Calculated properties

α-RhBi2 by r²SCAN => modulus of rigidity 44 GPa, Young's modulus E 115 GPa
trigonal Bi2CdO6 (P-31m) by r2SCAN+rVV10 => modulus of rigidity 41 GPa, Young's modulus E 110 GPa
tetragonal BaMn2P2 (I4/mmm) by r2SCAN+rVV10 => modulus of rigidity 39 GPa, Young's modulus E 95 GPa
ThCoSi2 (Cmcm) by r²SCAN => modulus of rigidity 80 GPa, Young's modulus E 203 GPa
ZrOS (P213) by GGA-PBE => modulus of rigidity 52 GPa, Young's modulus E 139 GPa
Li2TiGeO5 (P-1) by r²SCAN => modulus of rigidity 71.6 GPa, Young's modulus E 174 GPa
tetragonal Ni2MnIn (I4/mmm) by r²SCAN => modulus of rigidity 53 GPa, Young's modulus E 142 GPa
L12 Sc3In by r²SCAN => modulus of rigidity 44 GPa, Young's modulus E 107 GPa
cubic NbO (Pm-3m) by GGA-PBE => modulus of rigidity 149 GPa, Young's modulus E 371 GPa
cubic Lu3HfN4 (Pm-3m) by r²SCAN => modulus of rigidity 170 GPa, Young's modulus E 402 GPa
VPt3 (Pm-3m) by r²SCAN => modulus of rigidity 116 GPa, Young's modulus E 302 GPa
hexagonal Ti3Ni3ZnSi2 (P-62m) by r²SCAN => modulus of rigidity 70.8 GPa, Young's modulus E 187 GPa
orthorhombic EuPtAlSn (Cmc21) by r²SCAN => modulus of rigidity 39 GPa, Young's modulus E 99 GPa
BaAl2TiO6 (C2/m) by r2SCAN+rVV10 => modulus of rigidity 59 GPa, Young's modulus E 152 GPa
hexagonal BeB2 (P63mc) by r²SCAN => modulus of rigidity 152 GPa, Young's modulus E 352 GPa [expt.: BeB2 (P6/mmm): shear modulus 154 GPa (ceramic, contains a small amount of Be2B, sample density 2.25 g/cm3)]
rhombohedral Tl2Pb(SeO4)2 (R-3m) by r2SCAN+rVV10 => modulus of rigidity 14 GPa, Young's modulus E 39 GPa
hexagonal MgNi3B2 (P6222) by r²SCAN => modulus of rigidity 97 GPa, Young's modulus E 252 GPa
GdRu2AlC (Cmcm) by r²SCAN => modulus of rigidity 57 GPa, Young's modulus E 153 GPa
monoclinic NiSiP4 (P21/c) by r²SCAN => modulus of rigidity 104 GPa, Young's modulus E 248 GPa
TaFeB (P-62m), no spin by GGA-PBE => modulus of rigidity 177 GPa, Young's modulus E 442 GPa
cubic Cs2BaHgCl6 (Fm-3m) by r2SCAN+rVV10 => modulus of rigidity 6 GPa, Young's modulus E 17 GPa
tetragonal Lu2RuTe2 (I-42d) by r²SCAN => modulus of rigidity 36 GPa, Young's modulus E 95 GPa
rhombohedral Zr3TaC2N2 (R-3m) by r²SCAN => modulus of rigidity 181.8 GPa, Young's modulus E 446 GPa
triclinic CaV(BO3)2 (P-1) by r²SCAN => modulus of rigidity 59 GPa, Young's modulus E 153 GPa